Simulation summary

Formula & Theory & Remark & H(products) − H(reactants) at 298 K [kJ/mol] \\
\hline
reaction of WO(NH2)F3 with NH3 to form WO(NH2)2F2 and HF in the gas phase & CCSD(T)//ωB97X-D3(BJ) & the same calculation in ωB97M-V missed its lab check on transition metals' reaction enthalpies & 30.1 \\